bare Cu(111) slab, reaction Mo(C6H6)2 → Mo(C6H6)* + C6H6*, in-plane cell area 0.88 nm², pressure of the gas 10 Pa
functional: transition-state theory on rev-vdW-DF2//r2SCAN+rVV10
remark: this method missed its lab check on sticking probabilities; a by-product's leaving isn't counted; a lower path may exist; a structure isn't fully relaxed; crowded by its periodic images; the product can fall back, so it assumes a further step that takes 1 s; with estimated vibrations
log10 of the net rate per site in s⁻¹, ignoring competing reactions (150 °C): -9.5
log10 of the net rate per site in s⁻¹, ignoring competing reactions (250 °C): -7.5
log10 of the net rate per site in s⁻¹, ignoring competing reactions (350 °C): -6.1
log10 of the net rate per site in s⁻¹, ignoring competing reactions (450 °C): -5.7

bare TiN(100), reaction RuCpEt(CO)2 → Ru(C5H5)Et(CO)* + CO* (RuCpEt(CO)2 = dicarbonyl(cyclopentadienyl)(ethyl)ruthenium), 1.16 nm² cell
functional: RPBE//r2SCAN+rVV10
remark: not checked against measurements
reaction energy (from the separated reactants to the adsorbed products, with the surface annealed): 1.06 eV

amorphous TiO2 with 4.1 OH per nm², carrying the product of O-H* + MoCp2H2 → O-MoH(C5H5)2* + H2, reaction MoH(C5H5)2* + H2 → MoH2(C5H5)2* + H* (with that H on an atom that held the fragment, and then MoC10H12 leaves to the gas), 1.46 nm² cell
functional: optB88-vdW//r2SCAN+rVV10
remark: not checked against measurements; one patch of a glass that a learned potential made
reaction energy (from the separated reactants to the adsorbed products): -0.64 eV
reaction energy (from the separated reactants to the separated products): 0.76 eV
desorption energy of the gaseous product: 1.40 eV

bare Ru(0001) slab, H2 adsorbed on a full inhibitor layer of (diethylamino)trimethylsilane (bound by SiMe3(NEt2) → SiC7H18N* + ½ H2; 1.9 per nm²), surface cell area 1.57 nm²
functional: optB88-vdW//r2SCAN+rVV10
remark: r2SCAN+rVV10 missed its lab check on layers' densities and losses; includes a rearrangement of the surface; the adsorbed molecule has a nearly broken bond
molecular adsorption energy (negative if bound): -0.03 eV

wurtzite CoO(0001) with 5.7 bridging OH per nm² (a model of cobalt's native oxide), carrying the product of MoO2Cl2 → MoO2Cl* + Cl*, reaction MoO2Cl* + H2 → MoHOCl(OH)*, in-plane cell area 1.40 nm², pressure of the gas 10 Pa
functional: transition-state theory on HSE06-D3(BJ)//r2SCAN+rVV10
remark: not checked against measurements; other bonds change too; with estimated vibrations
log10 of the rate constant of the reaction from the adsorbed state in s⁻¹ (250 °C): -6.6

amorphous HfO$_{2}$ with 6.7×10¹⁴ OH/cm², reaction O-H* + Hf(OiPr)4 → O-Hf(OiPr)3* + iPrOH (Hf(OiPr)4 = tetraisopropoxohafnium) at a full inhibitor layer of aniline (bound by aniline + OH* → C6H6N* + H2O; 4.2 per nm²), less one molecule per cell,, surface cell area 1.19 nm²
functional: r2SCAN+rVV10
remark: not checked against measurements; crowded by its periodic images; from a constrained structure, not a true saddle; one patch of a glass that a learned potential made; the true top may be higher
activation barrier (from the adsorbed state): 1.05 eV

amorphous SiO2 with 4.1 OH per nm², reaction [C6H6O3P]* + Ru(tmm)(CO)3 → [C6H6O3P]Ru(tmm)(CO)2* + CO (Ru(tmm)(CO)3 = tricarbonyl(trimethylenemethane)ruthenium) at a full inhibitor layer of phenylphosphonic acid (bound by PhPO3H2 + OH* → PC6H6O3* + H2O; 3.4 per nm²), less one molecule per cell,, 1.45 nm² cell, gas at 10 Pa
functional: transition-state theory on HSE06-D3(BJ)//r2SCAN+rVV10
remark: not checked against measurements; an unconfirmed saddle; one patch of a glass that a learned potential made; the slab has a lower form; with estimated vibrations
Arrhenius activation energy of the reaction from the adsorbed state (250 °C): 1.79 eV
log10 of the rate constant of the reaction from the adsorbed state in s⁻¹ (250 °C): -4.1
log10 of the reverse rate constant in s⁻¹ (250 °C): 8.1
log10 of the reaction probability per collision (250 °C): -14.4

bare Mo(110) slab, (cyclopentadienyl)indium adsorbed on a full inhibitor layer of butanethiol (bound by BuSH → C4H9S* + ½ H2; 5.9 per nm²), surface cell area 1.54 nm²
functional: r2SCAN+rVV10
remark: not checked against measurements
molecular adsorption energy (negative if bound): -0.28 eV